First-principles data

Compound	Case	Theory	Remark	Result
a free-standing (-111) film of 2 cation layers cut from monoclinic (P21/c) ZrO2	in-plane lattice relaxed, with areas as cut, bare	HSE06 on r2SCAN+rVV10 geometries	not checked against measurements; the k-mesh can miss a band edge	EA (bulk band edge, mean of both faces) 2.61 eV
a free-standing (100) film of 2 cation layers cut from polar orthorhombic (Pca21) HfO2	polar axis c, with 2 H2O taken up on each face per 25 Å² cell	r2SCAN+rVV10	not checked against measurements; sensitive to the arrangement of H; the k-mesh can miss a band edge	EA (bulk band edge, mean of both faces) 1.11 eV
vacuum-separated Hf₀.₅Zr₀.₅O₂ (111) slab containing 5 cation planes and constructed from the non-centrosymmetric orthorhombic structure (space group Pca2_1)	polar axis c, Hf and Zr in alternate planes, with 1 × (NH2⁻ added on the positive face and H⁺ added on the negative face) per 45 Å² cell	one-shot HSE06 on r2SCAN+rVV10 orbitals and geometries	not checked against measurements; sensitive to the arrangement of H; the k-mesh can miss a band edge	electron affinity χ of the positively poled surface, referenced to the bulk conduction band minimum 1.60 eV; electron affinity from the bulk CBM at the negative polar surface 1.39 eV